Compound, System, Functional, Remark, Result
gaseous ZrF4(OMe2)⁻, "doublet, anion of: (dimethyl ether)tetrafluorozirconium", ωB97X-D3(BJ), the ion is at best metastable, shortest centre–ligand Zr–F bond distance 1.986 Å; longest Zr–F distance from the central atom to a ligand 2.033 Å; R_Zr–O 2.595 Å; smallest F–Zr–F bond angle 95 deg; widest F–Zr–F angle 154 deg; smallest F–Zr–O bond angle 71 deg
gaseous ZrF4(OMe2), -, PBE0-D3(BJ), -, min. d(Zr-F) (central atom–ligand) 1.902 Å; longest Zr–F distance from central atom to ligand 1.913 Å; r(Zr-O) between the central atom and the ligand 2.370 Å; partial charge on the central Zr from IAO population analysis 1.93 e; QTAIM charge on the central Zr 2.80 e
gaseous ZrF4(py), name: tetrafluoro(pyridine)zirconium, ωB97X-D3(BJ), -, shortest centre–ligand Zr–F bond distance 1.916 Å; longest Zr–F distance from the central atom to a ligand 1.927 Å; R_Zr–N 2.427 Å; smallest F–Zr–F bond angle 98 deg; widest F–Zr–F angle 122 deg; smallest F–Zr–N bond angle 80 deg
gaseous ZrF4(OMe2)⁺, "doublet, in loosely held pieces, cation of: (dimethyl ether)tetrafluorozirconium", ωB97X-D3(BJ), -, smallest Zr–F separation 1.881 Å; R_Zr–O 4.310 Å